DFT results

Crystal & Space group & Case & Method & Remark & Result \\
\hline
ruthenium (0001) bearing a complete H adlayer in the fcc positions & - & C atom (in C8H21HfO4; bonded to 2 H, O and C; C-O 1.45 Å, C-C 1.51 Å) of reacted Hf(OEt)4 (turned into C8H21HfO4 (with H from the slab, on Ru)), coverage 0.63 × 10¹⁴ cm⁻² & r²SCAN on r²SCAN+rVV10 geometries & other products may be lower & net Bader charge of the carbon atom in the ground state 0.44 e; final-state partial charge on C from Bader analysis, including the charge of the core hole -0.62 e; core-hole-induced increase in the adsorbate's Bader electron count (overestimates CT) 0.32 \\
hydroxyl-covered wurtzite-type ZnO(0001) bearing 5.6 bridge-bonded OH groups per square nanometer & - & surface O atom (bonded to H and Zn, and to Si of the adsorbate; donating an H bond to O; 0.5 Å above the adsorbate-free surface's top heavy atom) beside intact adsorbed SiMe2(NMe2)2, coverage 0.92 × 10¹⁴ cm⁻² & r²SCAN ΔSCF on r²SCAN+rVV10 geometries & its lab check passed, but had no case like this; the slab has an unscreened polarization field; the slab's own field lowers the top's lines by roughly 0.2 eV against the substrate's; a bond of the surface opens & O 1s core ionization energy (relative to the vacuum level of the surface with no adsorbate, calibrated using one experimental peak) 534.53 eV; ΔBE(O 1s) vs. the substrate peak 1.26 eV; initial-state component of the O 1s binding energy shift with respect to the substrate line 0.10 eV \\
β-Si3N4(0001) with 6.0 NH2 and 6.0 NH per nm² & - & band of the bend of CH bonded to two C and Ru (mixed with the C-C stretch of CH bonded to two C and Ru; the 3rd highest in wavenumber of 4 such; 3 modes per cell) at the reacting site after the step N-H* + Ru(EtCp)(dmpd) → N-Ru(EtCp)* + Hdmpd (dmpd = 2,4-dimethylpentadienyl), 1.5 nm² cell & rev-vdW-DF2 & not checked against measurements; the product may have lower forms & infrared band strength per cell for out-of-plane polarisation 4.8 km/mol \\
O vacancy near the HfO2/Ga-terminated GaAs(001) interface & - & 0.1 Å into the GaAs from interface 1, the upper cation-terminated (001) face of GaAs against HfO2, total charge 0, reaction: the O vacancy + H2 → 2 H on its cations & DFT (r2SCAN) & one path at one site in one model; not checked against measurements & E_IS relative to neutral site + H2(g) 0.38 eV; TS energy referenced to the separated reactants, neutral site and gas-phase H2 1.83 eV \\
O vacancy near the interface of Al-doped HfO2/SiO2 on Si(001) & - & 0.8 Å into the amorphous SiO2 from interface 2, the first interface of SiO2 with HfO2, total charge 0, reaction: Si-Si + H2 → Si-H + H-Si & r²SCAN + harmonic transition-state theory & one path at one site in one model; may include a change elsewhere in the stack; only H's modes are counted; no tunnelling; not checked against measurements & deuterium kinetic isotope effect (k_H/k_D) on the forward rate constant at 125 °C 2.0; deuterium kinetic isotope effect (k_H/k_D) on the forward rate constant at 400 °C 2.0; hydrogen/deuterium rate ratio of the back reaction at 125 °C 2.9; hydrogen/deuterium rate ratio of the back reaction at 400 °C 2.0 \\
the reaction Rh(EtCp)(cod)* → Rh(cyclo[C(CHCH3)CHCHCHCH])(cod)* + H* on Rh(211) & - & cod: 1,5-cyclooctadiene & rev-vdW-DF2 & this method missed its lab check & transition-state level on the energy profile, with the gas-phase reactant as zero -2.74 eV \\
Ta2AlC & P63/mmc & Zr migration by the vacancy mechanism, starting from Zr on Al's site and a vacancy of Al, whose lowest pair has Zr moved to Ta's site & optB86b-vdW on r²SCAN geometries & the same calculation in r2SCAN missed its lab check & diffusion activation energy at constant vacancy concentration 1.05 eV \\
YF3(010) with a single YF3 unit added & - & added Y atom (originally bonded to 6 F) carrying 2 acac (the surface has 2 F fewer), cell area 1.66 nm² & r²SCAN+rVV10 & - & q_Bader(Y) 2.35 e; Σq_Bader over the ligands -1.48 e; outward relaxation of the Y atom 0.04 Å; shortest yttrium–surface bond length 2.17 Å; remaining back-bond count of the Y atom to the surface 5 \\
bare tetragonal SrTiO3(001), SrO-ended & - & ordered monolayer of the alcohol C8H18O (R-OH → RO* + H*, R = octyl, H* on a surface anion), molecules packed at 4.95 per nm², 3 to a cell & rev-vdW-DF2 & - & count of tail torsion angles in the gauche state 0 per cell; average number of bonds to the surface 2 per molecule; average length of the bonds between the molecule's oxygen and surface strontium 2.56 Å \\
Nb_6 cluster on monolayer MoTe2 & - & lowest-energy structure found, unreacted with the surface & rev-vdW-DF2 & the same calculation in r2SCAN+rVV10 missed its lab check & E_form per atom (vs. bulk metal) 2.32 eV; reaction energy for dissociation into adsorbed fragments of 3 and 3 atoms 4.60 eV \\
the reaction CH2CCHCC* → CHCCHCC* + H* on Al-terminated NiAl(100) & - & - & RPBE//rev-vdW-DF2 & not checked against measurements & energy of reaction with all species adsorbed separately -0.39 eV \\
elementary step *PH → *H + *P on the Al/Ru-terminated (110) surface of RuAl & - & - & optB88-vdW//rev-vdW-DF2 & the same calculation in rev-vdW-DF2 missed its lab check & intrinsic activation energy of the surface step, from the adsorbed reactant 0.32 eV \\